Simulation summary

When GeSb2Se2Te2 (R-3m, no. 166) is calculated with rVV10, the average volume per atom is 28.8 Å³ per atom.
We ran r2SCAN on Na2FBr (R-3m, no. 166) (keeping the Na2FCl lattice) and found that its orientationally averaged electronic relative permittivity εr,∞ is 2.498.
When rock-salt ZnS (Fm-3m, no. 225) is calculated with PET-OMat-S (machine-learned potential), the energy relative to the P63mc phase is 322.4 meV/atom.
When Ag6ScAl5O12 (P-31m, no. 162) is calculated with PBEsol, the calculated band-gap energy is 1.61 eV.